[r2SCAN+rVV10] monoclinic CuCrS2 [P21/m]: crystallographic density Dx = 4.64 g/cc, decomposition energy ΔEd (compound minus competing phases) = 42 meV/atom, cohesive energy of the solid = 4.25 eV atom⁻¹
[r2SCAN+rVV10] tetragonal GaSbO4 [P-421m]: crystallographic density Dx = 6.62 g/cc, decomposition energy ΔEd (compound minus competing phases) = -106 meV/atom, cohesive energy of the solid = 4.74 eV atom⁻¹ [experiment: GaSbO4 (tetragonal, P42/mnm): density 6.57 g/cm³ (powder, from lattice parameters, X-ray density)]
[r2SCAN+rVV10] monoclinic Cs2TeSeS [Cc], (110)-oriented surface: surface formation energy = 0.28 J m-2
[r2SCAN+rVV10] monoclinic Rb6PdGe4Cl24 [C2/m], (001)-oriented surface, another termination: surface formation energy = 0.11 J m-2
[r2SCAN+rVV10] TlNbI3Br3 [R3], (01-12) surface (remark: may be polar): surface formation energy = 0.18 J m-2
[r²SCAN] monoclinic Hf3NiGe3 [C2/m], (113)-oriented surface, non-spin-polarized: surface formation energy = 1.64 J m-2
[Meep, on r2SCAN+rVV10] orthorhombic VTe3 [Cmcm]: extinction ratio of the wire grid at 248 nm = 20.2 dB, wire-grid polarizer transmittance at 248 nm = 46 %
[r²SCAN] orthorhombic Tb3Au5Zn6 [Immm], (011)-oriented surface: work function φ = 4.05 eV
[r²SCAN] tetragonal ScFePt2 [P4/mmm], (101)-oriented surface: surface formation energy = 1.95 J m-2
[r²SCAN] cubic NaAuSn2Cl6 [Pa-3], (210)-oriented surface: surface formation energy = 0.15 J m-2
[r²SCAN] orthorhombic Ti2NbWC4 [Cmmm]: G-modulus = 224 GPa, elastic modulus = 543 GPa
[r²SCAN] monoclinic HfZrCu [C2/m], (31-1)-oriented surface: work function φ = 3.60 eV
[r²SCAN] rhombohedral SnP [R3m]: crystallographic density Dx = 4.48 g/cc, decomposition energy ΔEd (compound minus competing phases) = 78 meV/atom, cohesive energy of the solid = 3.28 eV atom⁻¹ [experiment: SnP (GeP type, tetragonal, I4mm): density 5.68 g/cm³ (high-pressure phase quenched to ambient, powder X-ray diffraction)]
[r²SCAN] orthorhombic Zr7MnCo12ZnInSn6 [Imm2] (remark: the magnetic order is undecided): site magnetic moment (max.) = 3.31 μ_B, magnetization = 0.00 T, modulus of the electron spin polarization P(EF) = 0.00 %, E(lowest non-FM order) − E(FM) = -2 meV per magnetic atom
[r2SCAN+rVV10] WTe5 [Cmcm], (011) surface: surface formation energy = 0.12 J m-2
[r²SCAN] rhombohedral AuInGa [R-3m]: magnetic moment per atom = 0.00 μB/atom
[r2SCAN+rVV10] orthorhombic PbHfSe3 [Pnma]: bulk modulus = 34 GPa
[r2SCANh] MgZnIn4Ge2N8 [P1]: static εr = 10.6
[HSE06 with spin-orbit coupling where it matters, at 300 K] MgSb2I2 [R-3m]: electron density-of-states effective mass (HSE06) = 2.46 m_0
[r²SCAN] V3O7 [I4/mmm]: V/N = 11.6 Å^3/atom
[Boltzmann equation in PET-MAD, on a structure that the potential relaxed and DFT didn't] MgPdO2 [P42/mmc], temperature: 300, grain: 20: average κL at 300 K (MLIP, BTE) = 49.67 W/m-K, largest eigenvalue of the κl tensor at 300 K (MLIP + BTE) = 60.69 W/m-K, κL along the lowest-κ direction at 300 K (MLIP, BTE) = 27.62 W/m-K, MLIP-based Boltzmann-transport lattice thermal conductivity anisotropy (highest/lowest direction) at 300 K = 2.20, average isotopically pure lattice thermal conductivity at 300 K (BTE, machine-learning potential) = 54.13 W/m-K, average phonon linewidth as a percentage of frequency at 300 K from a BTE calculation with a machine learning potential (MLP) = 0.58 %
[phonons alone in PBEsol, at 300 K] Ti3B2C2 [R-3m]: electron mean free path at 300 K = 33.5 nm
[Boltzmann equation in PET-MAD, on a structure that the potential relaxed and DFT didn't] trigonal RuTe2 [P-31m], temperature: 300: MLIP-BTE fraction of phonon thermal conductivity arising from intermode tunneling at 300 K = 1.97 %, 4ph share of the total scattering rate of heat-carrying phonons at 300 K (phonon BTE with an ML potential) = 6.7 %, thermal-conductivity-weighted median phonon mean free path at 300 K from the BTE with a machine-learning interatomic potential = 38.1 nm, MLIP lattice thermal conductivity in the a direction at 300 K from the phonon BTE = 6.55 W/m-K, lattice thermal conductivity along the b axis at 300 K from the Boltzmann transport equation with a machine-learning potential = 6.55 W/m-K, MLIP-based BTE lattice thermal conductivity along c at 300 K = 8.08 W/m-K
[r2SCAN+U] orthorhombic CuPd3O4 [Pmna], temperature: 300 (remark: without scattering by spins): r2SCAN+U Boltzmann-transport lattice thermal conductivity κl along the highest-κ direction at 300 K = 58.34 W/m-K, directionally averaged isotopically pure lattice thermal conductivity κ_lat at 300 K from the Boltzmann transport equation with r²SCAN+U = 60.28 W/m-K, BTE-calculated LTC along the a axis at 300 K using r2SCAN+U = 58.34 W/m-K, lattice contribution to the thermal conductivity along b at 300 K (Peierls–Boltzmann equation, r2SCAN with a Hubbard U correction) = 50.53 W/m-K, c-axis lattice thermal conductivity at 300 K from the Boltzmann transport equation with r2SCAN+U = 57.34 W/m-K